HSE06 hybrid DFT gives a Si dangling bond (backed by two Si and one Ge, a model of the Pb1 centre) near the interface of Si$_{0.75}$Ge$_{0.25}$(001)/SiO$_2$ interface with Si$_{0.75}$Ge$_{0.25}$ pseudomorphically strained to Si (1.0 Å into the Si0.75Ge0.25 from interface 1, total charge 0, reaction: Si• + NH3 → Si-NH2 + H) (remark: one path at one site in one model; the bonds that change differ from those named; the released atom ends up bonded, not free; not checked against measurements) a ΔE$_{IS}$ vs. DB⁰ + NH$_3$(g) of 0.18 eV and a saddle-point energy relative to the neutral dangling bond and NH$_3$ at infinite separation of 1.95 eV.